r2SCAN+rVV10 run on Cd0.75Mn0.25Se (P63mc), random alloy finished: mean sizes of spin moments in atomic spheres (Mn) = 4.28 μB
r2SCAN+rVV10 run on SnxRh1−xS (x = 0.938) (Pnma, no. 62), random solid solution (remark: The cell didn't keep the structure that is given, since its layers have bonded to each other (one Rh-S contact between them has closed from 3.23 to 2.38 Å), so its values are those of a distorted form) finished: mean sizes of spin moments in atomic spheres (Rh) = 0.51 μB
r2SCAN run on GaxFe1−xN (x = 0.25) (F-43m, no. 216), random solid solution finished: mean sizes of spin moments in atomic spheres (Fe) = 3.25 μB, mean sizes of spin moments in atomic spheres (N) = 0.05 μB
r2SCAN run on Gd2SnRuO7 (Fd-3m, no. 227), random solid solution finished: mean sizes of spin moments in atomic spheres (Gd) = 6.84 μB, mean sizes of spin moments in atomic spheres (Ru) = 1.21 μB
r2SCAN run on ScxCr1−xN (x = 0.25) (Fm-3m, no. 225), random solid solution finished: mean sizes of spin moments in atomic spheres (Cr) = 2.33 μB